[ωB97X-D3(BJ)] gas-phase reaction Hf(MeCp)2(CH3)2 + cyclo[OSiH2OSiH2OSiH2] → Hf(OSiH2OSiH2OSiH2(cyclo[C(CH3)CHCHCHCH]))(MeCp)(CH3)2, second reactant: a molecular model of a siloxane ring of three Si; surface modeled: silica: q_Hirshfeld(Hf) in the product = 0.67 e, Hirshfeld (stockholder) charge on the silicon atom at the site of reaction in the product = 0.40 e